Calculated properties

With rev-vdW-DF2, we obtain for HfSnS₄ (P3m1) ((0001) biaxial strain, ε = -1.5%) an energy difference ΔE with respect to the unstrained lattice of 5.216 meV per atom and a mean in-plane stress (negative in compression) of -2.455 GPa. Calculations on Hf₂HgI₂Br₂ (C2/m) (using the Ti₂HgI₂Br₂ cell parameters) with r2SCAN+rVV10 yield a computed minimum direct energy gap of 0.829 eV.